Relaxed structures from a DFT study of the reaction As4(g) → As4* (adsorption of a growth species) on clean InAs(110)

They can include metastable forms and reference structures, such as a clean host or a free molecule. Learned potentials proposed many of the starting structures, and made any amorphous part.

A slab (As34H12In30), relaxed in r2SCAN+rVV10 with the first 24 atoms held:
76
Lattice="12.9031 0 0 0 12.1652 0 0 0 27.5" pbc="T T F"
H 0 1.01 6
H 4.301 1.01 6
H 8.602 1.01 6
H 0 7.093 6
H 4.301 7.093 6
H 8.602 7.093 6
H 2.151 3.679 6.18
H 6.452 3.679 6.18
H 10.753 3.679 6.18
H 2.151 9.761 6.18
H 6.452 9.761 6.18
H 10.753 9.761 6.18
In 0 0 7.429
In 4.301 0 7.429
In 8.602 0 7.429
As 2.151 4.562 7.429
As 6.452 4.562 7.429
As 10.753 4.562 7.429
In 0 6.083 7.429
In 4.301 6.083 7.429
In 8.602 6.083 7.429
As 2.151 10.645 7.429
As 6.452 10.645 7.429
As 10.753 10.645 7.429
In 2.15 2.954 9.539
In 6.45 2.952 9.538
In 10.754 2.952 9.538
In 2.15 9.032 9.537
In 6.453 9.031 9.535
In 10.75 9.031 9.535
As 0.001 1.427 9.604
As 4.299 1.428 9.604
As 8.602 1.429 9.603
As -0.001 7.51 9.606
As 4.301 7.51 9.606
As 8.602 7.507 9.604
As 2.149 4.442 11.727
As 6.45 4.435 11.727
As 10.753 4.435 11.727
In 4.303 5.973 11.723
In 8.601 5.965 11.717
In 12.899 5.973 11.723
As 2.15 10.506 11.733
As 6.45 10.514 11.725
As 10.753 10.513 11.726
In 0.002 12.045 11.712
In 4.298 12.046 11.712
In 8.602 12.046 11.71
As 4.304 1.442 13.844
As 8.601 1.437 13.847
As 12.897 1.44 13.844
In 2.149 2.961 13.947
As 4.307 7.509 13.88
As 8.601 7.506 13.851
As 12.895 7.509 13.88
In 6.458 2.974 13.96
In 10.744 2.973 13.958
In 2.15 9.032 13.963
In 6.461 9.041 13.952
In 10.741 9.041 13.952
In 0.01 11.637 15.539
In 4.286 11.638 15.538
In 8.601 11.638 15.548
In 4.307 5.521 15.568
In 12.895 5.521 15.568
In 8.602 5.655 15.696
As 2.15 4.236 16.275
As 6.461 4.237 16.281
As 10.742 4.235 16.279
As 2.149 10.339 16.277
As 6.444 10.357 16.264
As 10.756 10.355 16.265
As 9.851 7.345 18.119
As 7.373 7.365 18.105
As 8.615 8.778 19.619
As 8.594 6.346 19.944

A slab (As34H12In30), relaxed in r2SCAN+rVV10 with the first 24 atoms held:
76
Lattice="12.9031 0 0 0 12.1652 0 0 0 27.5" pbc="T T F"
H 0 1.01 6
H 4.301 1.01 6
H 8.602 1.01 6
H 0 7.093 6
H 4.301 7.093 6
H 8.602 7.093 6
H 2.151 3.679 6.18
H 6.452 3.679 6.18
H 10.753 3.679 6.18
H 2.151 9.761 6.18
H 6.452 9.761 6.18
H 10.753 9.761 6.18
In 0 0 7.429
In 4.301 0 7.429
In 8.602 0 7.429
As 2.151 4.562 7.429
As 6.452 4.562 7.429
As 10.753 4.562 7.429
In 0 6.083 7.429
In 4.301 6.083 7.429
In 8.602 6.083 7.429
As 2.151 10.645 7.429
As 6.452 10.645 7.429
As 10.753 10.645 7.429
In 2.154 2.953 9.537
In 6.45 2.955 9.54
In 10.752 2.955 9.541
In 2.143 9.031 9.536
In 6.454 9.028 9.533
In 10.758 9.027 9.53
As 0.001 1.431 9.602
As 4.302 1.424 9.607
As 8.601 1.43 9.601
As 0 7.501 9.612
As 4.298 7.515 9.602
As 8.604 7.507 9.609
As 2.152 4.444 11.719
As 10.751 4.437 11.731
As 6.447 4.452 11.722
In 4.296 5.983 11.72
In 8.606 5.977 11.733
In 12.901 5.968 11.737
As 2.149 10.505 11.735
As 6.453 10.498 11.731
As 10.757 10.517 11.715
In 0.006 12.049 11.707
In 4.304 12.035 11.711
In 8.597 12.039 11.7
As 4.298 1.436 13.836
As 0.008 1.452 13.836
As 8.599 1.462 13.809
In 2.156 2.985 13.947
In 6.443 2.973 13.94
As 4.294 7.511 13.882
As 8.618 7.509 13.896
As 12.901 7.463 13.901
In 10.777 9.04 13.929
In 10.762 2.983 13.967
In 2.123 9.021 13.959
In 6.455 9.028 13.963
In 4.298 11.64 15.535
In 0.029 11.665 15.54
In 8.515 11.686 15.514
In 4.302 5.526 15.573
In 8.621 5.515 15.586
In -0.001 5.642 15.829
As 10.716 10.448 16.202
As 2.172 4.214 16.273
As 6.455 4.236 16.275
As 10.746 4.2 16.296
As 2.152 10.348 16.272
As 6.433 10.339 16.281
As 11.848 7.937 17.483
As 0.523 6.349 18.786
As 0.502 8.753 19.12
As 11.497 7.37 19.82

A slab (As34H12In30), relaxed in r2SCAN+rVV10 with the first 24 atoms held:
76
Lattice="12.9031 0 0 0 12.1652 0 0 0 27.5" pbc="T T F"
H 0 1.01 6
H 4.301 1.01 6
H 8.602 1.01 6
H 0 7.093 6
H 4.301 7.093 6
H 8.602 7.093 6
H 2.151 3.679 6.18
H 6.452 3.679 6.18
H 10.753 3.679 6.18
H 2.151 9.761 6.18
H 6.452 9.761 6.18
H 10.753 9.761 6.18
In 0 0 7.429
In 4.301 0 7.429
In 8.602 0 7.429
As 2.151 4.562 7.429
As 6.452 4.562 7.429
As 10.753 4.562 7.429
In 0 6.083 7.429
In 4.301 6.083 7.429
In 8.602 6.083 7.429
As 2.151 10.645 7.429
As 6.452 10.645 7.429
As 10.753 10.645 7.429
In 2.147 2.952 9.537
In 6.453 2.955 9.541
In 10.755 2.955 9.54
In 2.157 9.031 9.536
In 6.447 9.026 9.53
In 10.75 9.029 9.533
As 4.3 1.432 9.602
As 8.604 1.43 9.601
As 12.902 1.424 9.607
As 0.002 7.515 9.602
As 4.301 7.502 9.611
As 8.6 7.507 9.61
As 2.148 4.442 11.719
As 6.455 4.435 11.732
As 10.758 4.448 11.725
In 0.004 5.981 11.719
In 4.304 5.965 11.732
In 8.6 5.975 11.733
As 2.152 10.507 11.733
As 6.448 10.519 11.714
As 10.751 10.5 11.731
In 8.607 12.041 11.701
In 12.9 12.037 11.713
In 4.295 12.051 11.708
As 0.005 1.43 13.844
As 4.293 1.454 13.836
As 8.605 1.461 13.814
In 2.143 2.985 13.949
In 10.763 2.971 13.945
As 0.007 7.512 13.877
As 4.304 7.465 13.892
As 8.588 7.51 13.894
In 6.428 9.04 13.927
In 6.443 2.983 13.97
In 2.179 9.022 13.957
In 10.751 9.028 13.961
In 0.013 11.629 15.542
In 4.27 11.664 15.538
In 8.692 11.682 15.517
In 8.583 5.52 15.586
In 12.9 5.529 15.57
In 4.298 5.642 15.815
As 6.486 10.448 16.2
As 2.127 4.219 16.273
As 6.456 4.208 16.297
As 10.748 4.24 16.277
As 2.158 10.335 16.279
As 10.774 10.334 16.283
As 5.316 7.951 17.476
As 3.901 6.261 18.828
As 3.937 8.635 19.323
As 5.918 7.247 19.72

A slab (As34H12In30), relaxed in r2SCAN+rVV10 with the first 24 atoms held:
76
Lattice="12.9031 0 0 0 12.1652 0 0 0 27.5" pbc="T T F"
H 0 1.01 6
H 4.301 1.01 6
H 8.602 1.01 6
H 0 7.093 6
H 4.301 7.093 6
H 8.602 7.093 6
H 2.151 3.679 6.18
H 6.452 3.679 6.18
H 10.753 3.679 6.18
H 2.151 9.761 6.18
H 6.452 9.761 6.18
H 10.753 9.761 6.18
In 0 0 7.429
In 4.301 0 7.429
In 8.602 0 7.429
As 2.151 4.562 7.429
As 6.452 4.562 7.429
As 10.753 4.562 7.429
In 0 6.083 7.429
In 4.301 6.083 7.429
In 8.602 6.083 7.429
As 2.151 10.645 7.429
As 6.452 10.645 7.429
As 10.753 10.645 7.429
In 6.452 2.948 9.529
In 2.148 2.955 9.543
In 10.755 2.954 9.542
In 2.15 9.032 9.535
In 6.452 9.032 9.537
In 10.754 9.032 9.536
As 0 1.424 9.611
As 4.298 1.429 9.601
As 8.605 1.428 9.601
As 0 7.511 9.603
As 4.3 7.511 9.606
As 8.603 7.51 9.607
As 2.146 4.444 11.732
As 6.453 4.444 11.704
As 10.757 4.445 11.73
In 0 5.981 11.722
In 4.301 5.973 11.723
In 8.603 5.976 11.727
As 2.146 10.5 11.735
As 6.452 10.514 11.728
As 10.76 10.499 11.737
In 0.001 12.047 11.726
In 4.291 12.036 11.699
In 8.614 12.033 11.698
As 4.282 1.448 13.815
As 8.623 1.448 13.812
As 0.002 1.437 13.869
In 6.452 2.943 13.896
As 0.001 7.515 13.878
As 4.314 7.493 13.883
As 8.588 7.5 13.888
In 2.145 2.986 13.968
In 10.762 2.984 13.962
In 2.166 9.029 13.97
In 10.74 9.03 13.973
In 6.448 9.051 13.964
In 4.277 11.669 15.528
In 8.633 11.669 15.525
In 0 5.543 15.582
In 4.328 5.546 15.639
In 8.574 5.545 15.624
In 0.001 11.621 15.559
As 6.453 4.147 16.227
As 6.454 10.429 16.242
As 2.151 4.252 16.302
As 10.75 4.253 16.294
As 2.163 10.343 16.281
As 10.745 10.343 16.285
As 5.369 7.638 17.804
As 7.708 7.239 18.222
As 6.059 5.956 19.453
As 6.341 8.34 19.907
